Calculations on an ordered monolayer of the alcohol C18H38O (R-OH → RO* + H*, R = octadecyl, H* on a surface anion) on pristine (110) surface of rutile TiO2 (3.49 molecules/nm², 2 per cell) with rev-vdW-DF2 (remark: this kind of calculation missed its lab check; sensitive to the slab's thickness; such changes were mostly too negative; protons moved, so the layer isn't quite the equation's product) yield a change in work function on coating (the step in the vacuum level, with no band bending) of -1.69 eV.
Calculations on O replacing As in ordered AlSb0.5As0.5 [P-4m2] (alloy with an ordered atomic arrangement) with DD-RSH-CAM yield a distance from the O atom to its nearest neighbour, Al (charge +1) of 1.90 Å, a displacement of the O atom from the lattice site (charge +1) of 0.65 Å, a distance from the O atom to its nearest neighbour, Al (charge -1) of 1.84 Å and a displacement of the O atom from the lattice site (charge -1) of 0.91 Å.
With HSE06 hybrid DFT, we obtain for the complex formed by W replacing Hf and Sr replacing Hf in m-HfO2 (charge -2, spin 1, about C1 symmetry, nucleus: Sr with 7 O at 2.27 to 2.47 Å, part of the defect, 3.34 Å from the atom with the most spin) a quadrupole coupling eQVzz/h of ⁸⁷Sr of 49.6 MHz, a field-gradient asymmetry η of 0.21, a net spin on the atom (in its Voronoi cell) of 0.001 electrons and a net s spin on the atom (in its PAW sphere) of 0.001 electrons.
With HSE06-D3//r2SCAN+rVV10, we obtain for dicobalt hexacarbonyl tert-butylacetylene adsorbed on bare rutile SnO2(110) (coverage 0.78 per nm², intact) (remark: not checked against measurements; depends on the slab's thickness) an adsorption energy (negative if bound) of -1.56 eV.